monoclinic HfO2, space group P21/c, on a (111) polar-phase template at 0% epitaxial strain, each phase in its own minimum-energy orientation
functional: r²SCAN+rVV10
remark: the monoclinic phase is strongly distorted
density ρ: 10.006 g/cm^3
effective polar optical phonon frequency: 279 cm⁻¹

wurtzite AlN with 8.33% Gd on the cation sublattice, (0001) film, 0% epitaxial strain, one Al44Gd4N48 SQS supercell
functional: r²SCAN+rVV10
density ρ: 3.933 g/cm^3
ω_eff,⊥ of the polar phonons (⊥ c): 632 cm⁻¹
effective frequency of polar phonons polarised along c: 567 cm⁻¹

polar orthorhombic (Pca21) Hf0.5Zr0.5O2 with Sc on 6.25% of the cation sites and F on 3.12% of the anion sites, stress-free, one quasi-random Hf15Zr15Sc2O62F2 cell
functional: r²SCAN+rVV10
density ρ: 8.004 g/cm^3
effective polar optical phonon frequency: 311 cm⁻¹

Si-doped m-Hf0.5Zr0.5O2 (P21/c), 6.25 cat% Si, in-plane cell vectors of the polar phase's (111) plane scaled by -3% biaxial strain, own orientation of lowest energy, one special quasi-random Hf15Zr15Si2O64 cell
functional: r²SCAN+rVV10
remark: the monoclinic phase is strongly distorted
density ρ: 7.849 g/cm^3
effective polar optical phonon frequency: 317 cm⁻¹

tetragonal-phase ZrO2 with space group P42/nmc, on a (001) polar-phase template at +1% epitaxial strain, each phase in its own minimum-energy orientation
functional: r²SCAN+rVV10
density ρ: 5.948 g/cm^3
effective polar optical phonon frequency: 180 cm⁻¹

tetragonal P42/nmc HfO2 with Sc substituting 6.25% of the cation sites and charge-compensating vacancies on 1.56% of the O sites, in-plane cell vectors of the polar phase's (001) plane scaled by 0% biaxial strain, own orientation of lowest energy, one special quasi-random Hf30Sc2O63 cell
functional: r²SCAN+rVV10
remark: the tetragonal cell is distorted, and is tetragonal only on average
density ρ: 10.072 g/cm^3
effective polar optical phonon frequency: 256 cm⁻¹

tetragonal (P42/nmc) ZrO2 with Ge on 6.25% of the cation sites, clamped to the polar phase's (001) plane at -2% biaxial strain, in its own lowest orientation, one quasi-random Zr30Ge2O64 cell
functional: r²SCAN+rVV10
density ρ: 6.176 g/cm^3
effective polar optical phonon frequency: 255 cm⁻¹

polar orthorhombic (Pca21) ZrO2 with Sr on 6.25% of the cation sites and compensating vacancies on 3.12% of the O sites, stress-free, one quasi-random Zr30Sr2O62 cell
functional: r²SCAN+rVV10
density ρ: 5.885 g/cm^3
effective polar optical phonon frequency: 293 cm⁻¹

wurtzite AlN with 8.33% La on the cation sublattice, (0001) film, 0% epitaxial strain, one Al44La4N48 SQS supercell
functional: r²SCAN+rVV10
density ρ: 3.761 g/cm^3
ω_eff,⊥ of the polar phonons (⊥ c): 590 cm⁻¹
effective frequency of polar phonons polarised along c: 532 cm⁻¹

wurtzite Al0.75Sc0.25N with 2.08% In on the cation sublattice, σ = 0, single SQS configuration, Al35Sc12InN48
functional: r²SCAN+rVV10
density ρ: 3.471 g/cm^3
ω_eff,⊥ of the polar phonons (⊥ c): 622 cm⁻¹
effective frequency of polar phonons polarised along c: 518 cm⁻¹

Cu (Fm-3m), randomly distributed O interstitials, N_defects/N_sites = 12.0/100
functional: DFT (PBEsol)
density ρ: 8.63 g/cm^3
volumetric strain with respect to the ideal crystal with an equal number of sites (error bar of at least 0.5 percentage points): 11.4 %

Ta4Cl16F4(s), molecular crystal, space group I-4, Z = 1 in the primitive cell
functional: rev-vdW-DF2
density ρ: 3.568 g/cm^3
lattice constant a: 12.574 Å
lattice constant c: 8.048 Å
lowest Γ-point optical phonon wavenumber: 27 cm⁻¹

Ti36Al54C10 in the amorphous state, melted and then quenched
functional: DFT (PBEsol)
remark: some light atoms bonded to each other; a learned potential made the glass
density (ρ): 3.57 g/cm^3

wurtzite ZnO with Cd on 25% of the cation sites, (0001) film at -2% biaxial strain, one quasi-random Zn36Cd12O48 cell
functional: r²SCAN+rVV10
density ρ: 6.219 g/cm^3
ω_eff,⊥ of the polar phonons (⊥ c): 392 cm⁻¹
effective frequency of polar phonons polarised along c: 389 cm⁻¹

TaC (Fm-3m), randomly distributed F_C substitutional defects, 6% of C sites, equivalent to 2.9 per 100 total lattice sites
functional: DFT (PBEsol)
density ρ: 14.5 g/cm^3
volumetric strain with respect to the ideal crystal with an equal number of sites (error bar of at least 0.5 percentage points): 1.3 %

C-doped m-ZrO2 (P21/c), 3.12 cat% C, σ = 0, single SQS configuration, Zr31CO64
functional: r²SCAN+rVV10
density ρ: 5.700 g/cm^3
effective polar optical phonon frequency: 355 cm⁻¹

HfN (Fm-3m), randomly placed Cl atoms on N sites, 5.8 per 100 lattice sites, or 12% of the N sites
functional: DFT (PBEsol)
density ρ: 13.6 g/cm^3
volumetric strain with respect to the ideal crystal with an equal number of sites (error bar of at least 0.5 percentage points): 5.4 %

solid Mo(C9H15N2Si)2O2 (C9H15N2Si has SMILES Cc1cccc([N-][Si](C)(C)C)n1), crystalline molecular solid, P21/c symmetry, primitive-cell Z = 4
functional: rev-vdW-DF2
density ρ: 1.460 g/cm^3
lattice constant along the unique axis: 11.610 Å

tetragonal P42/nmc ZrO2 with Ba substituting 3.12% of the cation sites and charge-compensating vacancies on 1.56% of the O sites, in-plane cell vectors of the polar phase's (001) plane scaled by -1% biaxial strain, own orientation of lowest energy, one special quasi-random Zr31BaO63 cell
functional: r²SCAN+rVV10
density ρ: 6.121 g/cm^3
effective polar optical phonon frequency: 210 cm⁻¹

wurtzite-type Zn0.67Mg0.33O containing Hf at 4.17% of cation sites and charge-balancing cation vacancies at 4.17% of cation sites, σ = 0, single SQS configuration, Zn28Mg16Hf2O48
functional: r²SCAN+rVV10
density ρ: 4.950 g/cm^3
ω_eff,⊥ of the polar phonons (⊥ c): 442 cm⁻¹
effective frequency of polar phonons polarised along c: 319 cm⁻¹

P42/nmc Hf0.75Zr0.25O2 containing 1.56% uncompensated V_O per O site, σ = 0, single SQS configuration, Hf24Zr8O63
functional: r²SCAN+rVV10
density ρ: 9.456 g/cm^3
effective polar optical phonon frequency: 162 cm⁻¹

polar orthorhombic (Pca21) ZrO2 with In on 6.25% of the cation sites and compensating vacancies on 1.56% of the O sites, (001) film at 0% biaxial strain, one quasi-random Zr30In2O63 cell
functional: r²SCAN+rVV10
density ρ: 6.056 g/cm^3
effective polar optical phonon frequency: 303 cm⁻¹

polar orthorhombic (Pca21) Hf0.5Zr0.5O2 with Be on 3.12% of the cation sites and compensating vacancies on 1.56% of the O sites, (111) film at 0% biaxial strain, one quasi-random Zr16Hf15BeO63 cell
functional: r²SCAN+rVV10
density ρ: 7.964 g/cm^3
effective polar optical phonon frequency: 309 cm⁻¹

solid Ru(C5Me5)(C10H11) (C10H11 has SMILES [CH2-]C(C)=Cc1ccccc1), crystalline molecular solid, P21/c symmetry, primitive-cell Z = 4
functional: rev-vdW-DF2
density ρ: 1.500 g/cm^3
lattice constant along the unique axis: 7.071 Å